DFT results

HSE06@PBE gives an atomically thin sheet of CdSnSe2 a calculated Eg (direct) of 2.377 eV.

PET-OMat-S (machine-learned potential) predicts that Ta2Si3C3Sn2 (R3m) (remark: doubtful: it includes the strain energy of another functional's geometry) has a formation energy per atom of 0.5 eV/atom.

B3LYP predicts that Ge2SeTe (R-3m, rhombohedral) (at 0.5 gigapascals) has a calculated Eg (direct) of 1.096 eV.

GGA-PBE predicts that Cd4PTe2Br (Pmm2, orthorhombic) (uniaxially strained by +1.6% along [100]) has a calculated Eg (direct) of 0.367 eV.

PET-OMat-S (machine-learned potential) gives OsMg2H6 (Fm-3m, cubic) (ε_biax = -1.5% in the (111) plane) a strain-induced change in total energy of 2.068 meV per atom and a mean in-plane normal stress in the tension-positive convention of -2.673 GPa.

GGA-PBE predicts that Ga2AlPAs2 (Imm2) (-0.5% biaxial strain in the (001) plane) (remark: doubtful) has a mean clamped-ion dielectric constant of 11.42 and an isotropically averaged refractive index n(λ → ∞) of 3.380.

GGA-PBE gives AuGaC2O6 (R-3) a volume per atom of 11 Å³ per atom.

r2SCAN meta-GGA gives Cs2ClBr (P4/mmm, tetragonal) (ε_biax = -3% in the (001) plane) a strain-induced change in total energy of 8.979 meV per atom and a mean in-plane normal stress in the tension-positive convention of -1.210 GPa.